{"formula": "Ba2RuZnN", "sg": "No. 123", "case": "O replacing N (ON), 1 in 6", "xc": "SevenNet-l3i5 (machine-learned potential)", "substitution energy E_sub [eV]": -2.33}
{"formula": "TlGaO2", "sg": "No. 46", "xc": "LDA", "remark": "doubtful: it includes the strain energy of another functional's geometry", "enthalpy of formation [eV per atom]": -1.63}
{"formula": "Nb5Sn (100) surface", "sg": "No. 65", "case": "6.9 Å film", "xc": "r2SCAN+SOC", "workfunction [eV]": 4.65}
{"formula": "Pt2BiSbAs2", "sg": "No. 4", "xc": "TPSS", "near-Fermi-level density of states (DOS, window half-width ≈ 0.4 eV) [states/eV per atom]": 0.200}
{"formula": "Ba2AlSiP (010) surface", "sg": "No. 11", "case": "4.3 Å film", "xc": "HSE12", "electron affinity [eV]": 1.31}
{"formula": "In7GaP4As4", "sg": "No. 160", "case": "neutral vacancy on the P sublattice (VP) (site 1 of 4), 48-atom cell", "xc": "r2SCAN+D3(BJ)", "remark": "doubtful", "net spin magnetization integrated over the cell [μ_B]": 0.955}
{"formula": "Rh5Zn4Si", "sg": "No. 123", "xc": "N12", "remark": "doubtful: it includes the strain energy of another functional's geometry", "enthalpy of formation [eV per atom]": -0.59}
{"formula": "Mg2Cd3Te5", "sg": "I-4m2", "case": "(100) surface, 4.6 Å film", "xc": "GGA-PBEsol", "E_vac − E_VBM [eV]": 5.60}
{"formula": "MoGeO4 (110) surface", "sg": "No. 109", "case": "6.8 Å film", "xc": "MS1", "E_vac − E_VBM [eV]": 5.78}
{"formula": "La3SnO2", "sg": "No. 139", "case": "neutral C in an interstitial position (C_i), 30-atom cell", "xc": "HSE", "near-Fermi-level density of states (DOS, window half-width ≈ 0.4 eV) [states/eV per atom]": 0.239}
{"formula": "Ta2WMn (110) surface", "sg": "No. 123", "case": "8.8 Å film", "xc": "r²SCAN", "remark": "doubtful: a missing or small moment may come from starting with too little spin, or none", "workfunction [eV]": 4.76}
{"formula": "Sc2Ni4GaGe3", "sg": "No. 115", "case": "Zn replacing Ge (ZnGe) (4-fold site), 1 in 12", "xc": "r2SCAN+SOC", "substitution energy E_sub [eV]": 0.60}
{"formula": "Mg2SeTe", "sg": "R3m", "case": "S substituting for Se, 1 in 16", "xc": "GW (G₀W₀@r2SCAN)", "computed largest energy gap near the Fermi level [eV]": 3.129, "computed occupied-unoccupied gap [eV]": 3.129}
{"formula": "La6Al7 (10-11) surface", "sg": "No. 166", "case": "14.9 Å film", "xc": "PET-OMAD-S (machine-learned potential)", "surface energy σ [J/m2]": 0.87}
{"formula": "Cu3Au-type PtNi3", "case": "As replacing Pt (AsPt), 1 in 8", "xc": "GGA-PBEsol", "unit-cell edge length a [angstrom]": 3.592, "average bond length at the dopant site (12 nearest neighbors) [angstrom]": 2.518, "volume change per atom [%]": -0.741}
{"formula": "YCuOSe", "sg": "No. 129", "case": "Pd replacing Cu (PdCu), 1 in 8", "xc": "optB86b-vdW", "remark": "doubtful: it includes the strain energy of another functional's geometry", "substitution energy E_sub [eV]": 0.48}
{"formula": "MnFe8", "sg": "I4/mmm", "xc": "GGA-PBEsol", "elastic stiffness constant C13 [GPa]": 181.4, "elastic stiffness constant C33 [GPa]": 324.9, "elastic stiffness constant C44 [GPa]": 148.1, "largest atomic spin magnetic moment [μ_B]": 2.114, "Hill-averaged Poisson ratio": 0.293, "polycrystalline longitudinal sound velocity [km s⁻¹]": 6.635}
{"formula": "RbLi2F3 (100) surface", "sg": "No. 71", "case": "7.7 Å film", "xc": "r²SCAN", "electron affinity [eV]": 0.51}
{"formula": "Sr3Al2Ge2", "case": "thin (010)-oriented layer, about 7 Å thick", "xc": "AM05", "workfunction [eV]": 2.25}
{"formula": "rock-salt MgSe", "sg": "Fm-3m", "case": "Bi substituting for Se, 1 in 27", "xc": "HSE12", "net spin magnetization integrated over the cell [μ_B]": 1, "largest atomic spin magnetic moment [μ_B]": 0.329}
{"formula": "GaAlAsSb", "sg": "No. 156", "case": "Se replacing Sb (SeSb) (next to 4 Ga), 1 in 9", "xc": "GGA-PBEsol", "remark": "doubtful", "substitution energy E_sub [eV]": -0.17}
{"formula": "NbNi4Ag", "sg": "No. 216", "xc": "HSE", "near-Fermi-level density of states (DOS, window half-width ≈ 0.4 eV) [states/eV per atom]": 0.476}
{"formula": "NiCuAl2 (110) surface", "sg": "No. 225", "case": "6.2 Å film", "xc": "r²SCAN", "nearest-neighbor distance averaged over all atoms [angstrom]": 2.478, "vertical distance between the film's topmost and bottommost nuclei [angstrom]": 4.218, "minimum atomic pair distance r_min [angstrom]": 2.428}
{"formula": "TiPtGe2", "sg": "No. 26", "xc": "r²SCAN", "unit-cell edge length a [angstrom]": 3.481, "unit-cell edge length b [angstrom]": 6.420, "cell parameter along the c axis [angstrom]": 5.977, "ρ_calc [g cm⁻³]": 9.652, "nearest-neighbor distance averaged over all atoms [angstrom]": 2.550, "minimum atomic pair distance r_min [angstrom]": 2.510}
{"formula": "Y2PtSi (001) surface", "sg": "No. 11", "case": "21.9 Å film", "xc": "HSE", "computed band gap E_g [eV]": 0.00}
{"formula": "CsPbAs (010) surface", "sg": "No. 160", "case": "19.6 Å film", "xc": "LDA", "remark": "doubtful: it includes the strain energy of another functional's geometry", "surface energy σ [J/m2]": 0.42}
{"formula": "Si4Se3S", "sg": "No. 1", "xc": "LDA", "remark": "doubtful: it includes the strain energy of another functional's geometry", "alloy formation enthalpy from the Cmc21 parent compounds SiSe and SiS [meV/atom]": 3.031}
{"formula": "AuAg2Sn", "sg": "I-4m2", "case": "(100) surface, 6.5 Å film", "xc": "MS-PBEl", "near-Fermi-level density of states (DOS, window half-width ≈ 0.2 eV) [states/eV per atom]": 0.352}
{"formula": "Sc4TiO4Se4", "sg": "C2/m", "case": "(100) surface, 13.1 Å film", "xc": "AM05", "remark": "doubtful: it includes the strain energy of another functional's geometry", "surface energy σ [J/m2]": 0.82}
{"formula": "TiP4", "sg": "No. 65", "xc": "HSE", "enthalpy of formation [eV per atom]": -0.35}
{"formula": "La3InO6", "sg": "No. 36", "case": "Pb replacing In (PbIn), 1 in 4", "xc": "r²SCAN", "substitution energy E_sub [eV]": 2.15}
{"formula": "KCN", "sg": "No. 59", "xc": "GGA-PBEsol", "volume per atom [Å³/atom]": 22.2}